According to r2SCAN, Ba5Ga2Sn5 (C2/m) has a mean Bader atomic volume of barium of 31.0 Å³, a mean Bader atomic volume of gallium of 26.9 Å³ and a mean Bader atomic volume of tin of 45.2 Å³.
At the r2SCAN level, NdNiGa intermetallic (Pnma) shows a mean Bader atomic volume of neodymium of 20.1 Å³, a mean Bader atomic volume of nickel of 17.4 Å³ and a mean Bader atomic volume of gallium of 19.2 Å³.